[r2SCAN] Ni-site P at the [1-10] symmetric tilt Σ3 (111) grain boundary in CsCl-type NiAl, area per solute atom of 0.57 nm² (remark: not checked against measurements): solute binding energy at the most stable site relative to a substitutional site in bulk NiAl, negative if bound = -1.48 eV
[r2SCAN] nickel substituted for aluminum at the coincidence interface of NiAl(110) and oxygen-terminated alpha-quartz SiO2(0001), antisite areal density 1/1.74 nm⁻², 15:8 coincidence-site supercell, twisted by 30°, with 2.9% and 0.8% strain on SiO2 (remark: not checked against measurements; an idealized interface, with no sites tried inside the SiO2; the partner has distorted): solute binding energy at the most stable site relative to a substitutional site in bulk NiAl, negative if bound = -0.30 eV